We ran HSE06 on r²SCAN geometries on a Ga atom (bonded to 4 O at 1.84 to 1.88 Å) in amorphous InGaZnO4 (cooled at 3 K/ps) (defect-free, quenched sample 3) (remark: such values missed their lab check; a learned potential made the glass) and found that its C_Q(⁷¹Ga) is 7.6 MHz.